Calculated properties

CdI2-type I<sub>2</sub>Mn, 300 K
functional: r²SCAN+U+rVV10
percentage ratio of third-order to harmonic forces under classical thermal sampling: 23
4ph percentage of the scattering rate of heat-carrying modes: 9
tunnelling contribution as a percentage of thermal conductivity: 3

NaScP2S6 [Fdd2], at 600 K
functional: r2SCAN
percentage ratio of third-order to harmonic forces under classical thermal sampling: 23
4ph percentage of the scattering rate of heat-carrying modes: 20
tunnelling contribution as a percentage of thermal conductivity: 42